DFT results

- half-Heusler YPdSb (F-43m): PBE lattice constant a 6.604 Å [measured: a = 6.497 Å (MgAgAs type (half-Heusler))]
- trigonal CdBe3S3Se (P3m1), Sb-for-S substitution (site 1 of 3), 1 in 12: r²SCAN lattice constant a 3.636 Å, lattice parameter c 12.53 Å, mean separation between the doped site and its nearest neighbour (NN) 2.367 Å, volumetric strain based on volume per atom 1.832 %
- monoclinic Si3GeC2O4 (C2): r2SCAN+D3(BJ) lattice constant a 4.216 Å, length of lattice vector b 12.13 Å, lattice parameter c 4.216 Å, crystal density 3.773 g/cc, average nearest-neighbor distance ⟨dNN⟩ 1.716 Å, conventional unit-cell parameter β 90.23 °
- orthorhombic ordered NiGe0.5Si0.5 (Pmn2_1): PBE lattice constant a 3.392 Å, length of lattice vector b 5.329 Å, lattice parameter c 5.740 Å, crystal density 6.981 g/cc, average nearest-neighbor distance ⟨dNN⟩ 2.322 Å, shortest interatomic distance d_min 2.280 Å